Calculated properties

We ran GFN1-xTB (tight binding) on SiC [P-6m2] and found that its average DOS within approximately ±0.2 eV of the Fermi level is 0.402 states/eV per atom, its Fermi-surface average of vF is 5.720 10⁵ m/s and its energy relative to the P3m1 phase is 1356 meV per atom.
When anatase TiO2 [I41/amd] (+1.5% biaxial strain in the (001) plane) is calculated with r2SCAN meta-GGA, the E_strain is 4.834 meV per atom and the avg. in-plane stress (+ = tension) is 4.563 GPa.